First-principles data

With r²SCAN+U+rVV10, we obtain for MnWI6 (R-3) a volume of 34.0 Å³ per atom.